Simulation summary

anatase titanium dioxide (I41/amd), Cu_Ti, charge -2, spin 1/2, about C2v symmetry, nucleus: Ti with 6 O at 1.85 to 2.01 Å, 3.72 Å from the atom with the most spin, mean of 2 alike by DD-PBE0 on HSE06 geometries (remark: hardly checked against measurements for such a metal) → isotropic HFCC of titanium-47 -0.81 MHz, dipolar hyperfine constant T for ⁴⁷Ti (A∥ = a_iso + 2T) -0.34 MHz